gas-phase DEA reaction ZnBrI + e⁻ → ZnI + Br⁻ | r²SCAN-D4//ωB97X-D3(BJ) (remark: not checked against measurements) | 0 K thermochemical threshold energy: 0.47 eV
the gas-phase dissociative ionization e⁻ + AlH(NiPr2) → AlH + NiPr2⁺ (rearranged) + 2 e⁻ | ωB97M-V//ωB97X-D3(BJ) (remark: not checked against measurements) | 0 K thermochemical threshold energy: 7.34 eV